formula & system & functional & remark & isotropic ²⁷Al hyperfine coupling a [MHz] & axial ²⁷Al hyperfine coupling b (A∥ = a + 2b) [MHz] \\
\hline
aluminum nitride & vacancy on the N sublattice paired with a substitutional Hf impurity at the Al site (VN–HfAl), charge 0, spin 1, about Cs symmetry, nucleus: Al with 4 N at 1.89 to 1.93 Å, 4.82 Å from the atom with the most spin & HSE06 & the isotropic part lacks core polarization & 6.16 & 0.61 \\
α-alumina & substitutional F impurity at the O site paired with a substitutional C impurity at the Al site (FO–CAl), charge +1, spin 1/2, about C1 symmetry, nucleus: Al with 6 O at 1.76 to 2.17 Å, 3.14 Å from the atom with the most spin & DD-PBE0 on HSE06 geometries & the isotropic part lacks core polarization & 12.2 & 1.32 \\